crystal	space group	case	theory	remark	relaxed work of separation W_sep (both surfaces combined) [J m⁻²]
Ir	Fm-3m	cleavage through a sheet of Mo on Ir sites in the (111) plane, 3.91 Mo per nm² or 1 per 4 primitive cells of the plane, neutral cell, cut between atomic planes 2.22 Å apart	DFT-r2SCAN	not checked against measurements	5.26